crystal & case & functional & remark & log10 of the bimolecular rate constant in cm³/(molecule·s) at 100 °C (high-pressure limit) & log10 of the bimolecular rate constant in cm³/(molecule·s) at 200 °C (high-pressure limit) & log10 of the bimolecular rate constant in cm³/(molecule·s) at 300 °C (high-pressure limit) & log10 of the bimolecular rate constant in cm³/(molecule·s) at 400 °C (high-pressure limit) \\
\hline
gas-phase ligand exchange Mo(CH2CHCH2)Cp(CO)2 + Al(CH$_{3}$)$_{2}$Cl → MoCpCl(CO)2 + Al(CH$_{2}$CHCH$_{2}$)(CH$_{3}$)$_{2}$ & - & transition-state theory with Eckart tunneling on ωB97M-V//ωB97X-D3(BJ) & not checked against measurements; one step's saddle wasn't found in DFT & -32.2 & -27.1 & -24.3 & -22.9 \\
gas-phase proton-transfer reaction Ti(CH$_{3}$)(NH$_{2}$)Cl$_{2}$ + NH$_{3}$ → Ti(CH$_{3}$)(NH$_{2}$)$_{2}$Cl + HCl & - & transition-state theory with Eckart tunneling on PBE0-D3(BJ)//ωB97X-D3(BJ) & the same calculation in ωB97M-V missed its lab check on rates & -21.4 & -19.5 & -18.4 & -17.6 \\
gas-phase proton-transfer reaction GeCl$_{4}$ + CH$_{3}$CH$_{2}$OH → GeCl$_{3}$OCH$_{2}$CH$_{3}$ + HCl & - & transition-state theory with Eckart tunneling on PW6B95-D3(BJ)//ωB97X-D3(BJ) & the same calculation in ωB97M-V missed its lab check on rates & -23.9 & -22.0 & -20.7 & -19.7 \\
the gas-phase protolysis GeH3F + HF → GeH2F2 + H2 & - & transition-state theory with Eckart tunneling on ωB97M-V//ωB97X-D3(BJ) & this method missed its lab check on rates & -30.1 & -26.4 & -24.0 & -22.2 \\
gas-phase proton-transfer reaction NbF$_{5}$ + CH$_{3}$CH$_{2}$OH → Nb(CH$_{3}$CH$_{2}$O)F$_{4}$ + HF & - & transition-state theory with Eckart tunneling on CCSD(T)//ωB97X-D3(BJ) & the same calculation in ωB97M-V missed its lab check on rates; overstated, as the saddle lies below the reactants; its basis overbinds saddles with such heavy atoms, so the barrier is probably too low & -13.1 & -13.4 & -13.6 & -13.7 \\
the gas-phase protolysis AlCl3 + PH3 → Al(PH2)Cl2 + HCl & - & transition-state theory with Eckart tunneling on ωB97M-V//ωB97X-D3(BJ) & this method missed its lab check on rates & -26.8 & -23.9 & -21.9 & -20.5 \\
SiH(CH$_{3}$)$_{3}$ + SiHCl → CH$_{3}$SiH(CH$_{3}$)SiHClCH$_{3}$ (insertion, gas phase) & - & transition-state theory with Eckart tunneling on PBE0-D3(BJ)//ωB97X-D3(BJ) & the same calculation in ωB97M-V missed its lab check on rates; may be far slower at low pressure & -21.8 & -20.3 & -19.3 & -18.6 \\
gas-phase silylation Co(Me-amd)2 + Si2H6 → Co(Me-amd)(SiH3) + SiH3N(C(CH3)(NCH3))(CH3) & Me-amd: N,N'-dimethylacetamidinate & transition-state theory with Eckart tunneling on PW6B95-D3(BJ)//ωB97X-D3(BJ) & not checked against measurements & -18.9 & -18.2 & -17.7 & -17.4 \\
SiBr$_{4}$ + SiHCl$_{3}$ → SiBr$_{3}$SiCl$_{3}$ + HBr (silylation, gas phase) & - & transition-state theory with Eckart tunneling on CCSD(T)//ωB97X-D3(BJ) & not checked against measurements; its basis overbinds saddles with such heavy atoms, so the barrier is probably too low & -54.6 & -46.2 & -40.7 & -36.8 \\
gas-phase protolysis Pt(CH3)3Cp + HCOOH → Pt(HCOO)(CH3)3 + CpH & - & transition-state theory with Eckart tunneling on ωB97M-V//ωB97X-D3(BJ) & this method missed its lab check on rates; part of the path wasn't followed, so the barrier may be higher & -25.8 & -23.7 & -22.2 & -21.1 \\
gas-phase proton-transfer reaction GaH$_{2}$(C$_{2}$H$_{5}$) + H$_{2}$ → GaH$_{3}$ + C$_{2}$H$_{6}$ & - & transition-state theory with Eckart tunneling on ωB97M-V//ωB97X-D3(BJ) & this method missed its lab check on rates & -29.6 & -26.1 & -23.7 & -22.0 \\
the gas-phase silylation GeH4 + Si2Cl6 → GeH3SiCl3 + SiHCl3 & - & transition-state theory with Eckart tunneling on CCSD(T)//ωB97X-D3(BJ) & not checked against measurements; its basis overbinds saddles with such heavy atoms, so the barrier is probably too low & -53.7 & -45.1 & -39.5 & -35.5 \\
gas-phase proton-transfer reaction TiBr$_{4}$ + PH$_{3}$ → Ti(PH$_{2}$)Br$_{3}$ + HBr & - & transition-state theory with Eckart tunneling on CCSD(T)//ωB97X-D3(BJ) & the same calculation in ωB97M-V missed its lab check on rates; its basis overbinds saddles with such heavy atoms, so the barrier is probably too low & -34.5 & -29.9 & -26.8 & -24.6 \\
gas-phase conversion of WBr5 to WBr4I via protonolysis by HI with release of HBr & - & transition-state theory with Eckart tunneling on r2SCAN-D4//ωB97X-D3(BJ) & the same calculation in ωB97M-V missed its lab check on rates; strong spin-orbit coupling is left out & -15.2 & -14.9 & -14.7 & -14.5 \\
SiH$_{2}$Cl$_{2}$ + GeH$_{2}$ → GeH$_{3}$SiHCl$_{2}$ (insertion, gas phase) & - & transition-state theory with Eckart tunneling on CCSD(T)//ωB97X-D3(BJ) & the same calculation in ωB97M-V missed its lab check on rates; a lower saddle may exist; overstated, as the saddle lies below the reactants; may be far slower at low pressure; its basis overbinds saddles with such heavy atoms, so the barrier is probably too low & -11.9 & -12.3 & -12.5 & -12.6 \\
ligand-exchange pathway from GeCl$_{2}$(CH$_{3}$)$_{2}$ + Al(CH$_{3}$)$_{3}$ to GeCl(CH$_{3}$)$_{3}$ + Al(CH$_{3}$)$_{2}$Cl in the gas phase & - & transition-state theory with Eckart tunneling on r2SCAN-D4//ωB97X-D3(BJ) & not checked against measurements & -23.6 & -21.9 & -20.8 & -19.9 \\
gas-phase protolysis Ta(N(CH3)2)5 + CH3CH(CH3)OH → Ta(CH3CH(CH3)O)(N(CH3)2)4 + HN(CH3)2 & - & transition-state theory with Eckart tunneling on ωB97M-V//ωB97X-D3(BJ) & this method missed its lab check on rates; overstated, as the saddle lies below the reactants & -13.5 & -14.2 & -14.7 & -15.0 \\
gas-phase addition of CH$_{3}$OH to MoO$_{2}$(acac)2 giving MoO(CH$_{3}$O)(acac)2(OH) & acac: acetylacetonate & transition-state theory with Eckart tunneling on r2SCAN-D4//ωB97X-D3(BJ) & not checked against measurements; part of the path wasn't followed, so the barrier may be higher; may be far slower at low pressure & -24.4 & -22.5 & -21.3 & -20.3 \\
ligand-exchange pathway from SnH$_{2}$(CH$_{3}$)$_{2}$ + AlH$_{3}$ to SnH$_{3}$(CH$_{3}$) + AlH$_{2}$(CH$_{3}$) in the gas phase & - & transition-state theory with Eckart tunneling on r2SCAN-D4//ωB97X-D3(BJ) & not checked against measurements & -16.6 & -16.0 & -15.6 & -15.2 \\
ligand-exchange pathway from W(CH$_{3}$)$_{3}$Br$_{2}$ + Al(CH$_{3}$)$_{3}$ to W(CH$_{3}$)$_{4}$Br + Al(CH$_{3}$)$_{2}$Br in the gas phase & - & transition-state theory with Eckart tunneling on r2SCAN-D4//ωB97X-D3(BJ) & not checked against measurements; overstated, as the saddle lies below the reactants; strong spin-orbit coupling is left out & -15.1 & -15.1 & -15.1 & -15.0 \\
gas-phase abstraction Ru(C6H6)(chd) + Br → Ru(cyclo[CH2CHCHCHCHCH])(C6H6) + HBr & chd: 1,3-cyclohexadiene & transition-state theory with Eckart tunneling on r2SCAN-D4//ωB97X-D3(BJ) & not checked against measurements; overstated, as the saddle lies below the reactants; the pair may be trapped as a complex & -9.5 & -9.5 & -9.5 & -9.4 \\
gas-phase proton-transfer reaction W(NH$_{2}$)$_{3}$Cl$_{3}$ + NH$_{3}$ → W(NH$_{2}$)$_{4}$Cl$_{2}$ + HCl & - & transition-state theory with Eckart tunneling on CCSD(T)//ωB97X-D3(BJ) (ωB97X-V for some structures) & the same calculation in ωB97M-V missed its lab check on rates; its basis overbinds saddles with such heavy atoms, so the barrier is probably too low & -17.5 & -16.6 & -16.1 & -15.7 \\
ligand-exchange pathway from MoO$_{2}$(CH$_{3}$)Cl + Al(CH$_{3}$)$_{3}$ to MoO$_{2}$(CH$_{3}$)$_{2}$ + Al(CH$_{3}$)$_{2}$Cl in the gas phase & - & transition-state theory with Eckart tunneling on PBE0-D3(BJ)//ωB97X-D3(BJ) & not checked against measurements; part of the path wasn't followed, so the barrier may be higher; overstated, as the saddle lies below the reactants & -10.0 & -11.0 & -11.7 & -12.2 \\
the gas-phase abstraction Ta(CH3O)5 + H → Ta(CH3O)4(HCHO) + H2 & - & transition-state theory with Eckart tunneling on ωB97M-V//ωB97X-D3(BJ) & not checked against measurements & -14.1 & -13.5 & -13.0 & -12.7 \\